Calculated properties

Task: estimate the r2SCAN+D3 result for orthorhombic Mg(ClO4)2·6H2O (Pmn21).
Answer: average volume per atom 9.2 Å³ per atom

Q: What does r2SCAN+D4 give for orthorhombic ammonia borane (NH3BH3) (Cmc21)?
A: The magnetic moment is 0.00 μB per atom.